compound  space group  case  functional  remark  result
ZnPt₈Sr₃  #8  neutral missing platinum atom (site 2 of 4), 36-atom supercell, referenced to the pure elements  r2SCAN+SOC  doubtful: it includes the strain energy of another functional's geometry  E_f 2.10 eV
In3GaNAs3  P1  Pb substituting for Ga, 1 in 4  r2SCAN  -  a-axis length 4.088 Å; unit-cell parameter b 7.033 Å; lattice parameter c 7.096 Å; mean nearest-neighbor distance dNN of the dopant site 2.321 Å; ΔV/V (per-atom volumes) 2.643 %